Computed values

r2SCAN+rVV10 predicts that Ag18Bi5WSe18 (P3) has a largest atomic moment of 1.48 μB, a magnetisation of 0.00 T and a lead of parallel spins over the best other order of -56 meV per magnetic atom.